First-principles data

the reaction CH3C(O)2CHC(CH3)O* → acac* + O* on Ir(211) (acac: acetylacetonate) was studied in rev-vdW-DF2, where its dTS(C-O), breaking bond equals 1.84 angstrom, its magnitude of the TS imaginary frequency with the slab atoms held fixed equals 268 1/cm, its Bader charge on the adsorbate in the transition state (net) equals -1.15 e and its ΔE_ZPE‡ for the forward reaction equals -0.03 eV. Within rev-vdW-DF2, the loss of one O atom from adsorbed HCO to the Mo(110) surface, leaving CH* and O*, at an oxygen precoverage of 10.7 atoms per nm² (in-plane cell area 1.12 nm²) (remark: the layer has a lower arrangement that the search missed; the barrier may be far too high, as the path may not begin at the reactant's lowest pose) is found to have a dTS(C-O), breaking bond of 1.74 angstrom, a magnitude of the TS imaginary frequency with the slab atoms held fixed of 527 1/cm, a Bader charge on the adsorbate in the transition state (net) of -1.29 e and a ΔE_ZPE‡ for the forward reaction of -0.04 eV. Within rev-vdW-DF2, the decomposition of chemisorbed or physisorbed CH3C(O)CHC(CH2)O to surface-bound CH3C(O)CHCCH2 and O on Al/Sc-terminated Al3Sc(111) is found to have a dTS(C-O), breaking bond of 1.75 angstrom, a magnitude of the TS imaginary frequency with the slab atoms held fixed of 276 1/cm, a Bader charge on the adsorbate in the transition state (net) of -3.22 e and a ΔE_ZPE‡ for the forward reaction of -0.07 eV. Within rev-vdW-DF2, the decomposition of surface-bound CCCHCO to surface-bound CCHCC and oxygen adatom on Cu(111) is found to have a dTS(C-O), breaking bond of 2.09 angstrom, a magnitude of the TS imaginary frequency with the slab atoms held fixed of 341 1/cm, a Bader charge on the adsorbate in the transition state (net) of -1.63 e and a ΔE_ZPE‡ for the forward reaction of -0.06 eV. Within rev-vdW-DF2, CH2OH(a) → CH2(a) + OH(a), NiSi(111), Ni/Si termination is found to have a dTS(C-O), breaking bond of 1.90 angstrom, a magnitude of the TS imaginary frequency with the slab atoms held fixed of 437 1/cm, a Bader charge on the adsorbate in the transition state (net) of -1.04 e and a ΔE_ZPE‡ for the forward reaction of -0.07 eV. Within rev-vdW-DF2, the reaction CO* → C* + O* on Si-terminated PtSi(011) (axes b < a < c) (remark: the surface itself rearranges; a much lower path may exist) is found to have a dTS(C-O), breaking bond of 2.20 angstrom, a magnitude of the TS imaginary frequency with the slab atoms held fixed of 335 1/cm, a Bader charge on the adsorbate in the transition state (net) of -2.07 e and a ΔE_ZPE‡ for the forward reaction of -0.05 eV. Within rev-vdW-DF2, the surface reaction CH3OH* → CH3* + OH* on the N termination of ε-phase TaN(10-11) is found to have a dTS(C-O), breaking bond of 1.97 angstrom, a magnitude of the TS imaginary frequency with the slab atoms held fixed of 430 1/cm, a Bader charge on the adsorbate in the transition state (net) of -0.37 e and a ΔE_ZPE‡ for the forward reaction of -0.14 eV. the decomposition of surface-bound CF3C(O)O to surface-bound CF3CO and oxygen adatom on Ru(0001) was studied in rev-vdW-DF2, where its dTS(C-O), breaking bond equals 1.67 angstrom, its magnitude of the TS imaginary frequency with the slab atoms held fixed equals 368 1/cm, its Bader charge on the adsorbate in the transition state (net) equals -1.12 e and its ΔE_ZPE‡ for the forward reaction equals -0.08 eV. the splitting of CH2OH* into CH2* and OH* on the tetragonal WSi2(112) surface with silicon as the outermost layer was studied in rev-vdW-DF2, where its dTS(C-O), breaking bond equals 1.85 angstrom, its magnitude of the TS imaginary frequency with the slab atoms held fixed equals 478 1/cm, its Bader charge on the adsorbate in the transition state (net) equals -1.01 e and its ΔE_ZPE‡ for the forward reaction equals -0.06 eV. Within rev-vdW-DF2, the reaction CH3CCHC(CH3)O* → CH3CCHCCH3* + O* on Al/Ir-terminated IrAl(110) is found to have a dTS(C-O), breaking bond of 1.75 angstrom, a magnitude of the TS imaginary frequency with the slab atoms held fixed of 351 1/cm, a Bader charge on the adsorbate in the transition state (net) of -1.30 e and a ΔE_ZPE‡ for the forward reaction of -0.04 eV. the reaction CH3CCHC(CH2)O* → CH3CCHCCH2* + O* on Si-terminated NiSi2(111) was studied in rev-vdW-DF2 (remark: the barrier may be too low, as DFT didn't follow the whole path), where its dTS(C-O), breaking bond equals 2.46 angstrom, its magnitude of the TS imaginary frequency with the slab atoms held fixed equals 118 1/cm, its Bader charge on the adsorbate in the transition state (net) equals -2.49 e and its ΔE_ZPE‡ for the forward reaction equals -0.05 eV. Within rev-vdW-DF2, the surface reaction CH3OH_ads → CH3_ads + OH_ads at the Al-terminated (001) surface of θ-CuAl2 is found to have a dTS(C-O), breaking bond of 2.14 angstrom, a magnitude of the TS imaginary frequency with the slab atoms held fixed of 322 1/cm, a Bader charge on the adsorbate in the transition state (net) of -0.61 e and a ΔE_ZPE‡ for the forward reaction of -0.17 eV. CH3OH(a) → CH3(a) + OH(a) on the rhodium (111) surface was studied in rev-vdW-DF2, where its dTS(C-O), breaking bond equals 1.94 angstrom, its magnitude of the TS imaginary frequency with the slab atoms held fixed equals 564 1/cm, its Bader charge on the adsorbate in the transition state (net) equals -0.13 e and its ΔE_ZPE‡ for the forward reaction equals -0.13 eV. the reaction HCOO* → HCO* + O* on W(110) was studied in rev-vdW-DF2 (remark: the saddle has no imaginary mode on a rigid slab; the saddle is mainly another motion than the bond's breaking), where its dTS(C-O), breaking bond equals 1.50 angstrom, its Bader charge on the adsorbate in the transition state (net) equals -1.46 e and its ΔE_ZPE‡ for the forward reaction equals -0.03 eV. CH3OH* → CH3* + OH* on Al-terminated γ-TiAl(110) was studied in rev-vdW-DF2 (remark: the program warned about an electronic state), where its dTS(C-O), breaking bond equals 2.02 angstrom, its magnitude of the TS imaginary frequency with the slab atoms held fixed equals 510 1/cm, its Bader charge on the adsorbate in the transition state (net) equals -0.66 e and its ΔE_ZPE‡ for the forward reaction equals -0.15 eV. Within rev-vdW-DF2, CH3O* → CH3* + O* on the Al-terminated Al3Ti(110) surface is found to have a dTS(C-O), breaking bond of 2.12 angstrom, a magnitude of the TS imaginary frequency with the slab atoms held fixed of 413 1/cm, a Bader charge on the adsorbate in the transition state (net) of -1.42 e and a ΔE_ZPE‡ for the forward reaction of -0.14 eV. the dissociation of adsorbed CHOH into adsorbed CH and OH on the Al-terminated RuAl(100) surface was studied in rev-vdW-DF2, where its dTS(C-O), breaking bond equals 1.83 angstrom, its magnitude of the TS imaginary frequency with the slab atoms held fixed equals 281 1/cm, its Bader charge on the adsorbate in the transition state (net) equals -1.57 e and its ΔE_ZPE‡ for the forward reaction equals -0.04 eV. the reaction HCHO* → CH2* + O* on Si-terminated ZrSi2(021) (axes c < a < b) was studied in rev-vdW-DF2, where its dTS(C-O), breaking bond equals 1.66 angstrom, its magnitude of the TS imaginary frequency with the slab atoms held fixed equals 444 1/cm, its Bader charge on the adsorbate in the transition state (net) equals -1.47 e and its ΔE_ZPE‡ for the forward reaction equals -0.07 eV. the decomposition of surface-bound CH3O to surface-bound CH3 and oxygen adatom on Pt(111) was studied in rev-vdW-DF2, where its dTS(C-O), breaking bond equals 1.88 angstrom, its magnitude of the TS imaginary frequency with the slab atoms held fixed equals 565 1/cm, its Bader charge on the adsorbate in the transition state (net) equals -0.40 e and its ΔE_ZPE‡ for the forward reaction equals -0.09 eV. dissociation of adsorbed HCHO into CH2* and O* on Si-terminated t-MoSi2(112) (tetragonal) was studied in rev-vdW-DF2 (remark: the surface itself rearranges), where its dTS(C-O), breaking bond equals 1.99 angstrom, its magnitude of the TS imaginary frequency with the slab atoms held fixed equals 427 1/cm, its Bader charge on the adsorbate in the transition state (net) equals -1.91 e and its ΔE_ZPE‡ for the forward reaction equals -0.09 eV. Within rev-vdW-DF2, the reaction CH2OH* → CH2* + OH* on Co/Si-terminated CoSi(100) is found to have a dTS(C-O), breaking bond of 1.90 angstrom, a magnitude of the TS imaginary frequency with the slab atoms held fixed of 289 1/cm, a Bader charge on the adsorbate in the transition state (net) of -0.65 e and a ΔE_ZPE‡ for the forward reaction of -0.09 eV. Within rev-vdW-DF2, CH3C(O)CC(CH3)O* dissociation to CH3CCC(CH3)O* + O* over the Ru/Si-terminated CsCl-type RuSi(110) slab is found to have a dTS(C-O), breaking bond of 1.98 angstrom, a magnitude of the TS imaginary frequency with the slab atoms held fixed of 315 1/cm, a Bader charge on the adsorbate in the transition state (net) of -2.68 e and a ΔE_ZPE‡ for the forward reaction of -0.10 eV. the decomposition of surface-bound CHCHO to surface-bound C2H2 and oxygen adatom on Co(0001) was studied in rev-vdW-DF2, where its dTS(C-O), breaking bond equals 1.76 angstrom, its magnitude of the TS imaginary frequency with the slab atoms held fixed equals 435 1/cm, its Bader charge on the adsorbate in the transition state (net) equals -1.25 e and its ΔE_ZPE‡ for the forward reaction equals -0.08 eV. Within rev-vdW-DF2, the reaction HCHO* → CH2* + O* on Ni-terminated δ-Ni2Si(100) (axes b < a < c) is found to have a dTS(C-O), breaking bond of 2.02 angstrom, a magnitude of the TS imaginary frequency with the slab atoms held fixed of 340 1/cm, a Bader charge on the adsorbate in the transition state (net) of -1.31 e and a ΔE_ZPE‡ for the forward reaction of -0.06 eV.